Relaxed structures from a DFT study of a free-standing (-111) film of 5 cation layers cut from monoclinic (P21/c) Hf0.5Zr0.5O2; Hf and Zr in alternate planes, with 5 H2O taken up on each face per 44 Å² cell

They can include metastable forms, forms that only their symmetry keeps from distorting, and reference structures, such as a clean host or a free molecule. Many lattices were held, and may come from another functional. Learned potentials proposed many of the starting structures, and made any amorphous part.

A film (20 H, 10 Hf, 50 O and 10 Zr atoms), relaxed in r2SCAN+rVV10:
90
Lattice="6.7262 0 0 3.2387 6.5365 0 0 0 36" pbc="T T F"
H 4.919 3.074 6.987
O 5.346 3.088 7.847
H 7.132 2.779 8.144
O 1.332 2.668 8.429
H 4.874 3.817 8.382
H 3.344 5.228 8.739
H 5.072 1.742 8.763
H 1.836 1.329 9.056
H 8.175 3.355 9.133
O 4.119 4.9 9.206
H 4.999 6.25 9.301
H 3.94 0.818 9.362
O 4.913 0.996 9.403
O 2.275 0.549 9.54
H 8.239 5.374 9.954
O 8.347 4.494 10.347
O 5.596 3.519 10.957
O 0.149 0.147 11.24
Zr 3.675 4.475 11.301
O 3.326 2.432 11.366
Hf 5.376 1.541 11.589
Zr 2.052 0.888 11.832
O 7.235 6.509 11.781
Hf 7.041 4.481 12.089
O 7.355 2.354 12.394
O 5.136 5.38 12.606
O 2.3 4.572 12.903
O 5.126 1.882 13.585
O 2.353 1.126 13.976
O 6.845 4.259 14.21
Zr 7.09 2.046 14.509
O 0.186 0.009 14.653
Hf 5.353 5.659 14.785
Zr 8.848 4.981 14.9
O 4.07 4.08 15.044
Hf 3.853 2.055 15.192
O 7.326 6.41 15.506
O 1.889 2.967 15.715
O 5.781 2.169 16.082
O 5.145 6.05 16.768
O 9.091 5.257 17.146
O 3.614 1.845 17.337
Zr 7.111 6.173 17.655
O 6.914 4.131 17.779
Hf 2.126 3.252 17.914
Zr 5.601 2.58 18.091
O 0.834 1.68 18.201
Hf 3.849 6.191 18.355
O 4.093 4.001 18.667
O 5.376 0.574 18.88
O 5.795 6.281 19.232
O 1.92 3.63 19.916
O 5.855 2.865 20.311
O 3.617 5.974 20.497
Zr 3.868 3.776 20.819
O 3.679 1.736 20.936
Hf 5.608 0.853 21.101
Zr 2.375 0.178 21.22
O 7.562 5.808 21.332
Hf 7.361 3.786 21.501
O 0.864 1.587 21.795
O 5.388 4.706 22.049
O 2.575 3.925 22.414
O 5.403 1.236 23.094
O 2.603 0.449 23.415
O 7.08 3.492 23.607
Zr 0.677 1.35 23.926
Hf 5.673 4.941 24.167
O 3.746 5.845 24.218
Zr 2.339 4.295 24.427
O 4.422 3.38 24.631
Hf 4.051 1.352 24.7
O 7.562 5.693 24.772
O 2.137 2.311 25.057
O 6.055 1.308 25.669
H 6.164 0.43 26.064
O 5.457 5.272 26.419
O 2.826 4.875 26.642
H 3.803 5.03 26.659
H 5.967 6.112 26.663
O 3.58 0.93 26.771
H 6.243 2.468 26.865
H 5.893 4.491 26.91
H 4.352 0.605 27.246
H 2.664 4.124 27.273
H 2.825 2.016 27.594
O 6.382 3.167 27.553
H 7.311 3.048 27.827
O 2.358 2.741 28.138
H 2.752 2.711 29.013

A film (20 H, 10 Hf, 50 O and 10 Zr atoms), relaxed in r2SCAN+rVV10:
90
Lattice="6.7262 0 0 3.2387 6.5365 0 0 0 35.8" pbc="T T F"
H 8.18 5.755 7.019
O 8.667 5.855 7.838
H 5.261 0.247 8.212
H 3.337 5.106 8.348
O 7.649 2.253 8.483
H 6.726 1.989 8.68
H 4.688 2.303 8.846
O 4.07 4.656 8.838
H 4.83 5.268 8.796
H 1.86 1.088 8.893
O 5.022 1.446 9.142
H 7.855 3.001 9.093
H 3.392 0.696 9.204
O 2.459 0.392 9.339
H 8.223 4.97 9.43
O 8.351 4.32 10.144
O 5.57 3.581 10.762
O 0.174 0.111 10.888
Zr 3.646 4.465 11.117
O 3.349 2.414 11.182
Hf 5.389 1.541 11.303
O 7.276 6.494 11.536
Zr 2.066 0.864 11.588
Hf 7.046 4.488 11.857
O 7.345 2.319 12.126
O 5.13 5.406 12.397
O 2.313 4.556 12.684
O 5.133 1.888 13.342
O 2.354 1.129 13.736
O 6.853 4.256 13.969
Zr 7.084 2.04 14.259
O 0.184 0.003 14.416
Hf 5.354 5.66 14.554
Zr 8.846 4.978 14.69
O 4.075 4.081 14.823
Hf 3.862 2.055 14.944
O 7.325 6.408 15.272
O 1.889 2.964 15.479
O 5.787 2.159 15.843
O 5.143 6.06 16.537
O 9.091 5.258 16.911
O 3.617 1.845 17.099
Zr 7.108 6.178 17.422
O 6.914 4.132 17.535
Hf 2.127 3.247 17.676
Zr 5.602 2.581 17.851
O 0.834 1.681 17.974
Hf 3.849 6.192 18.123
O 4.093 4.001 18.428
O 5.376 0.573 18.645
O 5.795 6.278 18.999
O 1.921 3.632 19.678
O 5.854 2.865 20.074
O 3.617 5.974 20.263
Zr 3.869 3.776 20.58
O 3.679 1.735 20.7
Hf 5.607 0.854 20.866
Zr 2.375 0.177 20.987
O 7.563 5.807 21.097
Hf 7.362 3.785 21.264
O 0.864 1.587 21.56
O 5.388 4.704 21.813
O 2.576 3.924 22.177
O 5.403 1.234 22.859
O 2.603 0.448 23.18
O 7.081 3.49 23.37
Zr 0.676 1.348 23.691
Hf 5.673 4.939 23.932
O 3.746 5.843 23.983
Zr 2.339 4.293 24.19
O 4.421 3.377 24.396
Hf 4.05 1.35 24.466
O 7.561 5.691 24.538
O 2.136 2.309 24.822
O 6.054 1.306 25.435
H 6.163 0.427 25.829
O 5.456 5.266 26.185
O 2.825 4.871 26.405
H 3.802 5.026 26.424
H 5.966 6.107 26.429
O 3.578 0.928 26.537
H 6.239 2.463 26.634
H 5.891 4.486 26.678
H 4.349 0.604 27.013
H 2.661 4.122 27.038
O 6.377 3.162 27.322
H 2.821 2.014 27.361
H 7.306 3.044 27.595
O 2.352 2.739 27.904
H 2.742 2.707 28.781
